Computed values

CoInRhSc in F4̄3m, (110)-oriented surface, thickness t = 11.0 Å by DFT (PBEsol) => work function 4.26 eV
ordered La₂Br₂.₅Cl₀.₅ in C2/m, (010)-oriented surface, thickness t = 8.0 Å by TM => work function 2.64 eV
Br₄Cl₂NiRb₂ in I4/mmm, (101)-oriented surface, thickness t = 17.3 Å by DFT (PBEsol) => work function 5.71 eV
Heusler NiRh₂Sn, (110)-oriented surface, thickness t = 8.6 Å by DFT (PBEsol) => work function 4.75 eV
AgAl₃ in Pmmn, (100)-oriented surface, thickness t = 4.4 Å by DFT (PBEsol) => work function 4.36 eV
P₃Ru in P1̄, (001)-oriented surface, thickness t = 10.9 Å by HSE06 hybrid DFT (remark: doubtful) => work function 5.21 eV
RhSrZn, (100)-oriented film, ca. 9 Å thick, in the ordered crystal's own setting, outermost Rh sites occupied by Co by rMS-RPBEl => work function 2.85 eV
MoNiSi in Pnma, (100)-oriented surface, thickness t = 8.9 Å by DFT (PBEsol) => work function 4.85 eV
B₂C₂Y in I4/mcm, (101)-oriented surface, thickness t = 12.7 Å by HSE06 hybrid DFT => work function 2.99 eV
AgInSn3 in C2/m, (001) surface, 17.4 Å film by r2SCAN+SOC => work function 4.15 eV
SrTl₃, (111)-oriented film, thickness ~8 Å, La replacing the outermost Sr atoms by HSE06 hybrid DFT => work function 3.43 eV
Nb₆Ru₇Ta in C2/m, (100)-oriented surface, thickness t = 9.2 Å by DFT (PBEsol) => work function 4.18 eV
La2AuGe in P4/mmm, (110) surface, 10.3 Å film by BEEF-vdW => work function 3.54 eV
Ge₂Ni₂Sc in I4/mmm, (100)-oriented surface, thickness t = 3.9 Å by r2SCAN meta-GGA => work function 4.51 eV
C₃Nb₂VW in R3m, (112̄0)-oriented surface, thickness t = 7.7 Å by DFT (PBEsol) => work function 3.87 eV
Mg3ZnAl in C2/m, (100) surface, 10.4 Å film by rev-vdW-DF2 => work function 3.57 eV
SiTi₅ in R32, (101̄0)-oriented surface, thickness t = 8.6 Å by r2SCAN meta-GGA => work function 3.34 eV
ordered Ta₀.₈Nb₀.₂C in I4/m, (001)-oriented surface, thickness t = 4.4 Å by HSE06 hybrid DFT => work function 3.07 eV
Cu₂Se₄Si in I4̄2m, (101)-oriented surface, thickness t = 14.2 Å by HSE06 hybrid DFT => work function 5.89 eV
HfTiN2 in C2/m, (100) surface, 4.6 Å film by r2SCAN meta-GGA => work function 3.99 eV
AuIn₂Pd₂ in P4/mbm, (100)-oriented surface, thickness t = 11.1 Å by WC => work function 4.21 eV
Ti4TaN4 in I4/m, (100) surface, 10.0 Å film by r2SCAN meta-GGA => work function 2.89 eV
PtTa₅W₄ in P4/mmm, (101)-oriented surface, thickness t = 12.7 Å by DFT-LDA => work function 3.61 eV
FeW₃ in Fm3̄m, (110)-oriented surface, thickness t = 4.4 Å by DFT (PBEsol) => work function 4.77 eV
NRhZr₃ in Cmcm, (110)-oriented surface, thickness t = 9.4 Å by r2SCAN+SOC => work function 3.28 eV
fluorite-type PtAl2 in Fm-3m, (311) surface, 3.6 Å film by BEEF-vdW => work function 4.42 eV
Mg2Pd5Al in Pbam, (100) surface, 10.8 Å film by HSE06 hybrid DFT => work function 4.05 eV
CPd₂V₂ in R3̄m, (101̄1)-oriented surface, thickness t = 4.9 Å by DFT (PBEsol) => work function 4.40 eV
ordered Mg₀.₂₅Zn₀.₇₅O in P2₁/m, (010)-oriented surface, thickness t = 4.5 Å by DFT-LDA => work function 4.54 eV
AsBiLaNi₂ in P4/nmm, (100)-oriented surface, thickness t = 8.8 Å by HSE06 hybrid DFT (remark: doubtful: the cells may differ in a second way, such as a distortion that only some of them made, so their differences needn't come from the stated change) => work function 3.98 eV
Ru₆Si₅Ti in Cmmm, (010)-oriented surface, thickness t = 6.2 Å by DFT (PBEsol) => work function 4.97 eV
ordered Mg₀.₅Zn₀.₅Ag in Fm3̄m, (110)-oriented surface, thickness t = 4.5 Å by BLYP => work function 3.63 eV